AlP2N3 [P-3m1, trigonal] by r2SCAN+D3(BJ) → volume 12 Å3/atom
Li2PtH6 [Fm-3m, cubic], +2% uniaxial strain along [110] by MACE-MPA-0+D3(BJ) (machine-learned potential) → volume 8 Å3/atom